Calculated properties

According to RPBE//rev-vdW-DF2, the reaction Rh(cod)(Cp)* + O* → Rh(Cp)* + cyclo[CH(O)CH2CH2CHCHCH2CH2CH]* on Rh(100) (cod: 1,5-cyclooctadiene) (remark: the path may rise further; the barrier may be too low, as DFT didn't follow the whole path; only an estimate, as no saddle converged) has an ETS − EIS, with the reactants adsorbed separately as the initial state of 2.44 eV.
According to r²SCAN+rVV10//rev-vdW-DF2, the reaction Ir(MeCp)(chd)* + O* → Ir(cyclo[CH2CHCHCHCHCH])(MeCp)* + OH* on Ir(100) (chd: 1,3-cyclohexadiene) (remark: the same calculation in rev-vdW-DF2 missed its lab check; an adsorbate's ring lies on the surface, and has nearly left its metal; DFT didn't follow the whole path) has an ETS − EIS, with the reactants adsorbed separately as the initial state of 0.57 eV.